Calculated properties

Within DFT-r2SCAN, MgSi₇C₇ (#156) is found to have a volume of 10.7 Å³ per atom.

CrTi₂V₂O₈ (#1) was studied in r²SCAN+U, where its volume equals 10.3 Å³ per atom.

Within DFT-r2SCAN, Ge3O4(AsO4) (P-4) is found to have a volume of 16.6 Å³ per atom.

Ba₂MoO₅ (#19) was studied in r²SCAN+U, where its volume equals 15.4 Å³ per atom.